Calculated properties

compound & symmetry & system & functional & remark & result & measured \\
\hline
ZrTaMo$_{2}$ & #225 & - & RPA@r2SCAN & - & heat of formation -0.03 eV/atom & - \\
ZrMo$_{2}$O$_{8}$ (zirconium(IV) molybdate) & #164 & - & HSE06+D3 & - & computed band gap E$_{g}$ 4.74 eV & - \\
NaGeAs & #156 & - & r²SCAN & - & heat of formation -0.35 eV/atom & - \\
ZrSn$_{2}$S$_{2}$Se$_{4}$ & #156 & under uniaxial strain of +2.4% in the [0001] direction & rVV10 & - & min. optical phonon freq. at Γ (imag. as negative) 16.93 cm-1 & - \\
Cd2BeSeTe2 & Imm2 & - & GGA-PBEsol & doubtful & average high-frequency dielectric constant 8.632; isotropically averaged refractive index n(λ → ∞) 2.938 & - \\
Mg$_{3}$Ga & #221 & - & GGA-PBEsol & - & bulk modulus K 45 GPa & - \\
ordered Mg$_{0.5}$Zn$_{0.5}$S$_{0.75}$Te$_{0.25}$ & #160 & ε$_{biax}$ = +1.5% in the (0001) plane & HSE06 & - & computed band gap E$_{g}$ 1.32 eV & - \\
ZrTa3Ge2 & I4mm & - & r²SCAN & - & heat of formation -0.50 eV/atom & - \\
Hf$_{2}$TaCN$_{2}$ & #139 & - & HSE06 & - & DOS within ~0.2 eV of E$_{F}$ 0.213 states/eV per atom & - \\
tungstenite (tungsten(IV) sulfide) & #194 & - & HSE06+D3(BJ) & - & computed band gap E$_{g}$ 1.56 eV & band gap 1.32 eV (indirect, bulk) \\
Tl3VSeS3 & R3m & - & HSE06 & - & reciprocal of the direction-averaged inverse hole effective mass 0.897 m_0; mixing energy relative to Tl$_{3}$VS$_{4}$ and Tl$_{3}$VSe$_{4}$ in the I$\bar{4}$3m structure -1.824 meV per atom & - \\
Ca$_{3}$P$_{2}$ (tricalcium diphosphide) & #164 & - & AFQMC & - & cohesive energy (E$_{coh}$) 3.715 eV/atom & - \\
ordered Mg$_{0.25}$Cd$_{0.75}$Se & #160 & - & r²SCAN & - & min. optical phonon freq. at Γ (imag. as negative) 28.50 cm-1; κ$_{l}$,avg (300 K) 6.197 W/m·K; phonon thermal conductivity κ$_{ph}$ in the plane normal to c at room temperature 6.912 W/m·K; average lattice thermal conductivity of the isotopically pure crystal at room temperature 6.366 W/m·K & - \\
HfZr$_{2}$Ir$_{6}$Pt$_{3}$ & #12 & - & HSE06 & - & heat of formation -1.01 eV/atom & - \\
AlCoRuNi & #47 & - & WC & - & magnetization M 0.62 μB per atom & - \\
TaSi & #62 & under uniaxial strain of -0.5% in the [001] direction & HSE06 & without LO-TO splitting & maximum zone-center phonon frequency (no LO-TO splitting) 448 cm-1 & - \\
Zr$_{2}$MoRh & #123 & - & HSE06 & - & DOS within ~0.2 eV of E$_{F}$ 0.659 states/eV per atom; ⟨v$_{F}$⟩ 4.072 10⁵ m/s & - \\
BaCuAs$_{2}$ & #166 & - & N12 & - & heat of formation -0.35 eV/atom & - \\
ScAlGe & I4/mmm & - & PET-OMat-S (machine-learned potential) & - & elastic stiffness coefficient c$_{44}$ 36.41 GPa; Hill-averaged Poisson ratio 0.269; longitudinal wave speed c$_{L}$ in a polycrystal 5.767 km/s; S-wave velocity of the polycrystalline material 3.243 km/s; θ$_{D}$ from elastic constants 408.1 K & - \\
ordered Cs$_{0.5}$Na$_{0.5}$SnSb & #164 & - & HSE06 & doubtful & min. optical phonon freq. at Γ (imag. as negative) -103.6 cm-1 & - \\
La$_{2}$GeMoO$_{8}$ & #82 & - & HSE03+SOC & - & computed minimum direct band gap 3.943 eV & - \\
LiScPb$_{2}$O$_{6}$ & #146 & - & MACE-MPA-0 (machine-learned potential) & - & elastic stiffness coefficient c$_{44}$ 49.83 GPa; Hill-averaged Poisson ratio 0.257; longitudinal wave speed c$_{L}$ in a polycrystal 4.711 km/s; S-wave velocity of the polycrystalline material 2.693 km/s; θ$_{D}$ from elastic constants 377.6 K & - \\
Cu$_{2}$NiAl$_{3}$ & #123 & - & r2SCAN+rVV10 & - & atomic volume 12.4 Å3/atom & - \\
InBiTe$_{2}$ & #160 & - & vdW-DF2 & doubtful & reciprocal of the direction-averaged inverse hole effective mass 0.394 m_0 & - \\
Pd$_{5}$AgS & #123 & - & HSE06 & - & bulk modulus K 149 GPa & - \\
ordered RuGe$_{0.25}$Si$_{0.75}$ & #146 & - & BEEF-vdW & - & heat of formation -0.51 eV/atom & - \\
PtPd2NiGe2 & P-4m2 & - & r²SCAN & - & DOS within ~0.2 eV of E$_{F}$ 0.192 states/eV per atom; direction-averaged Drude plasma frequency 2.896 eV; bare in-plane plasma frequency ω$_{p}$,ab 3.005 eV; Drude ħω_p (c-axis component) 2.665 eV; direction-averaged resistivity scaling figure of merit (ρ$_{0λ}$) 33.71 10⁻¹⁶ Ω m²; basal-plane resistivity scaling figure of merit (ρ$_{0λ}$) 29.25 10⁻¹⁶ Ω m² & - \\
Ag$_{2}$Ga$_{2}$GeO$_{6}$ & #12 & - & WC & - & atomic volume 12.8 Å3/atom & - \\
TiZnAl & #71 & - & PET-OMAD-S (machine-learned potential) & - & atomic volume 15.1 Å3/atom & - \\
ScZnAsO & #129 & - & LAK & - & reciprocal of the direction-averaged inverse hole effective mass 0.370 m_0 & - \\
GeSiO4 & Cmmm & +1.6% biaxial strain in the (010) plane, other dimensions held & GGA-PBEsol & - & strain energy E$_{s}$ 10.28 meV per atom; mean in-plane stress σ$_{∥}$ (positive = tensile) 11.66 GPa & - \\
ordered Ge$_{0.375}$Si$_{0.625}$ & #160 & under uniaxial strain of -0.8% in the [0001] direction & HSE06 & - & computed minimum direct band gap 1.480 eV; strain energy E$_{s}$ 0.763 meV per atom; σ (uniaxial, tension positive) -1.451 GPa & - \\